Simulation summary

| Crystal | System | Theory | Local moment on the Cr atom (charge 0, in its PAW sphere) [μB] | Local moment on the Cr atom (charge -1, in its PAW sphere) [μB] | Local moment on the Cr atom (charge -2, in its PAW sphere) [μB] |
|---|---|---|---|---|---|
| monoclinic HfO2 | Cr substituting for Hf | r2SCAN meta-GGA | 1.94 | 2.66 | 3.31 |